Computed values

We ran RPBE ΔSCF on r2SCAN+rVV10 geometries on a C atom (bonded to 3 H and N; one of 6 alike) of intact adsorbed HfCp(NMe2)3 on pristine tantalum (110) substrate (adsorbate coverage of 0.81 per nm²) (remark: not checked against measurements; partly dissociated, with a bond stretched by over 18%) and found that its core-level C 1s binding-energy shift (relative to C bonded to 3 H and N in gaseous HfCp(NMe2)3, after adding the adsorbate-free surface's work function) is -0.33 eV.

We ran PBEsol ΔSCF on r2SCAN+rVV10 geometries on a C atom (in C5H7NiO2; bonded to O and 2 C; one of 2 alike) of the adsorbed product of the step Si-H* + Ni(acac)2 → Si-Ni(acac)* + Hacac on hydrogen-passivated Si(100)-2×1 surface with a single H on every dimer atom (adsorbate coverage of 0.85 per nm²) (remark: not checked against measurements; the product may have lower forms; less sure, as electrons probably drifted into a level that the hole pulls down) and found that its core-level C 1s binding-energy shift (relative to C bonded to O and 2 C in gaseous Ni(acac)2) is -1.14 eV.

When a C atom (bonded to 3 H and N; one of 4 alike) of intact adsorbed SiMe2(NMe2)2 on pristine tungsten (110) substrate (adsorbate coverage of 0.88 per nm²) is calculated with PBEsol ΔSCF on r2SCAN+rVV10 geometries (remark: not checked against measurements; at best metastable, as a reacted form is lower), the core-level C 1s binding-energy shift (relative to C bonded to 3 H and N in gaseous SiMe2(NMe2)2, after adding the adsorbate-free surface's work function) is -0.25 eV.

When a C atom (in C2F2; bonded to F and C, and to N of the surface) of reacted hexafluorobutadiene (split into C2F3 (on N and Si), C2F2 (on N and Si) and F (on Si)) on bare β-Si3N4(0001) (coverage 0.67 per nm²) is calculated with r2SCAN ΔSCF on r2SCAN+rVV10 geometries (remark: not checked against measurements; the surface is metastable, as it has a lower form; other products may be lower), the core-level C 1s binding-energy shift (relative to C bonded to 2 F and C in gaseous C4F6) is -2.89 eV, the initial-state part of the C 1s shift (relative to C bonded to 2 F and C in gaseous C4F6) is -1.33 eV and the final-state (screening) part of the C 1s shift (relative to C bonded to 2 F and C in gaseous C4F6) is -1.56 eV.